Rb2AgF3 (Immm) was studied in HSE06, where its calculated lowest direct band-gap energy E_dir equals 4.104 eV.